Computed values

We ran hybrid DFT (HSE06) on In2AlP3 (space group I-4m2) and found that its computed direct band gap is 2.10 eV and its computed band-gap energy (incl. SOC) is 2.06 eV.
We ran DFT (r2SCAN) on GdAg3Se3 (space group R-3) and found that its V/N is 24 Å³ per atom.
When the In(Sn) defect in SnS₂ (space group Fd3̄m) is calculated with the study of a defect in HSE06 (with r2SCAN's lattice and size correction), the donor ionisation energy EC − ED calculated with HSE06 is 1.40 eV, the HSE06 defect acceptor level above the VBM is 0.76 eV and the HSE06 trap depth of the deepest defect level, relative to the nearest band edge is 0.76 eV.
When PbSb₄Te₇ (101̄4) (space group P3̄m1) is calculated with r2SCAN+rVV10, the surface energy σ is 0.4 J m⁻².
We ran r2SCAN+U on Cu₈CaBa₁₅O₂₄ (space group C2) and found that its shear modulus is 41 GPa and its elastic modulus is 107 GPa.
When FeNaRb₂F₆ (space group Fm3̄m) is calculated with r2SCAN+U, the largest site-resolved magnetic moment is 4.09 μ_B, the Js is 0.00 T and the magnetic energy difference ΔE = E_other − EFM (lowest-energy other order) is -1 meV per magnetic atom.
When the Cuᵢ defect in Zr₃HfN (space group Pmn2₁) is calculated with DFT (r2SCAN), the binding energy Eb of one inserted Cu atom is -1.45 eV, the relaxation volume of one Cu interstitial is 16.6 Å³ and the net cell magnetic moment change ΔM for one added Cu atom is 0.00 μ_B.
We ran DFT (r2SCAN) on Ga₂ErSm₂ (221) (space group P4/mbm) and found that its electron work function is 3.4 eV.
When the Seᵢ defect in Nb₄O₅ (space group P4₂/nmc) is calculated with DFT (r2SCAN), the relaxation volume of one Se interstitial is 22.4 Å³ and the net cell magnetic moment change ΔM for one added Se atom is 0.39 μ_B.
When the Znᵢ defect in AlY₃O₆ (space group Cmc2₁) is calculated with the study of a defect (r2SCAN, against HSE06's band edges), the E_form (mid-gap Fermi level, growth conditions favoring the defect) is 3.23 eV and the energy to form the interstitial from its elemental reservoir at a mid-gap Fermi level is 3.23 eV.
When AcOCl (space group P4/nmm) is calculated with G0W0 with spin-orbit coupling, the computed band gap is 6.4 eV.
We ran DFT (LDA) on Pt₂Pd₃La (space group Cmmm) and found that its incompressibility is 187 GPa.